Computed values

hydroxylated anatase TiO2(001), with 4.7 terminal OH per nm², surface Ti atom (bonded to 5 O, and to O of the adsorbate; 1.6 Å below the adsorbate-free surface's top heavy atom) beside the adsorbed product of the step O-Ti(NMe2)3* + O3 → O-Ti(NMe2)2(NMeCH2-OOOH)* (earlier: Ti(NMe2)4 binds at O-H and loses NMe2 as HNMe2), coverage 0.78 per nm²; r2SCAN ΔSCF on r2SCAN+rVV10 geometries (remark: its lab check passed, but had no case like this; the real surface's full reconstruction is left out; its calibration, in a metal, may not carry over; the product may have lower forms; less sure, as electrons probably drifted into a level that the hole pulls down; less sure for a transition metal in a compound); Ti 2p3/2 core-level binding energy (CLBE, from the surface's pre-adsorption vacuum level, aligned to one measured peak): 463.35 eV